Calculated properties

Ti2Nb5Mo (I4/mmm), (100) surface, 9.1 Å film by r2SCAN meta-GGA → mean nearest-neighbour distance 2.703 Å, slab thickness d between the centres of the outermost atoms 6.894 Å, shortest interatomic distance d_min 2.658 Å
LiMgCl₂Br(100) surface (No. 11), slab thickness = 12.5 Å by HSE06 hybrid DFT → calculated E_g 5.92 eV
Ti3IrRh2 (P4/mmm) by MACE-MPA-0 (machine-learned potential) (remark: without LO-TO splitting) → highest Γ-point phonon frequency 246 cm⁻¹
copper trifluoride (CuF₃) (No. 204), platinum replacing copper (PtCu), 1 in every 8 substituted by PET-OMat-S (machine-learned potential) → substitution energy -0.81 eV
Ta₃NiS₆ (No. 182), neutral nickel on the sulfur site (NiS), 40-atom simulation cell by DFT (PBEsol) → density of states N(E) averaged over approximately E_F ± 0.4 eV 0.532 states/eV per atom, spin polarisation near the Fermi level 0.30 %, net spin magnetization integrated over the cell 3.071 μB, largest local magnetic moment (spin contribution) 0.717 μB
W₂Mo₂Ir₃Pt (No. 25), neutral molybdenum-site vacancy (VMo), 32-atom cell, μ_i = μ_i(pure element) by HSE06 hybrid DFT (remark: doubtful: it includes the strain energy of another functional's geometry) → defect formation energy 3.74 eV
chalcopyrite zinc silicon diarsenide (No. 122) by r2SCAN meta-GGA → hole conductivity effective mass (directional harmonic mean) 0.193 m0
YRuPdSi2 (I-4m2) by SCAN+rVV10 → density of states N(E) averaged over approximately E_F ± 0.4 eV 0.389 states/eV per atom
VNi₅In (No. 123), neutral indium on the vanadium site (In_V), 28-atom cell, μ_i = μ_i(pure element) by HSE06 hybrid DFT (remark: doubtful: it includes the strain energy of another functional's geometry) → defect formation energy 0.56 eV
Fe₅Co₇ (No. 156), iridium replacing cobalt (IrCo) (site 7 of 7), 14.3% Ir doping by AM05 (remark: doubtful) → density of states N(E) averaged over approximately E_F ± 0.4 eV 1.373 states/eV per atom, spin polarisation near the Fermi level -16.93 %, net spin magnetization integrated over the cell 15.29 μB, largest local magnetic moment (spin contribution) 2.391 μB
Mg2AuAg (Fm-3m), Cd substituting for Au, 1 in 16 by DFT-LDA (remark: doubtful: it includes the strain energy of another functional's geometry) → substitution energy 1.15 eV
SrCaZnP₂(010) surface (No. 36), slab thickness = 8.0 Å by HSE03 → calculated E_g 0.96 eV